When the (021) face of orthorhombic ordered Mg₂.₅Zn₀.₅N₂ [Pmmn] is calculated with r2SCAN, the surface energy σ is 0.95 J m-2.
When monoclinic Sr₇Ag₈Cd(AsO₄)₈ [Cm] is calculated with HSE06, the ΔEf is -1.63 eV/atom.
When a Naᵢ center in monoclinic BiScO₃ is calculated with r2SCAN, against HSE06's band edges, the donor CTL below the CB minimum is 0.48 eV, the acceptor ionisation energy (EA − EV) is 3.40 eV and the distance of the deepest charge transition level from the closer band edge is 0.48 eV.
When the (010) face of orthorhombic MoGa₂ [Cmcm] is calculated with r2SCAN, the work function is 4.28 eV.